With r²SCAN, we obtain for LaMg$_{2}$Sn$_{2}$ in I4/mmm a theoretical E$_{g}$^SOC of 0.00 eV. With r²SCAN, we obtain for K$_{4}$Ba$_{3}$PaO$_{8}$ in C2/m an electron mass in a direction 9° away from the perpendicular to the b–c plane of 0.71 m_e, an electron effective mass along the b axis of 8.2 m_e and an electron effective mass in a direction tilted 9 degrees from the c axis of 14 m_e. Calculations on BiPuO4 in I41/amd with r2SCAN+U yield a minimum Pu–O interatomic distance of 2.31 Å and a minimum Bi–O interatomic distance of 2.39 Å. With r²SCAN, we obtain for SrLa3In4 in P4/mmm a strontium electric field gradient (V$_{zz}$) of 0.23 ×10²¹ V/m², an electric field gradient asymmetry η at the strontium nucleus of 0.00, a magnitude of C$_{Q}$(Sr) of 1.72 MHz, a highest nuclear quadrupole resonance frequency of strontium of 0.286 MHz, an indium electric field gradient (V$_{zz}$) of 2.05 ×10²¹ V/m² and an electric field gradient asymmetry η at the indium nucleus of 0.66.